Computed values

Cs1 Pr1 S2 in P63/mmc, temperature: 300, carriers: electrons, doping: 19 | DFT (r2SCAN) | effective polar optical phonon energy 31 meV | longitudinal modulus M passed to AMSET 72 GPa
Ag15 Al16 In1 S8 Se24 in P1, temperature: 300, carriers: electrons, doping: 19 | DFT (r2SCAN) | effective polar optical phonon energy 26 meV | longitudinal modulus M passed to AMSET 73 GPa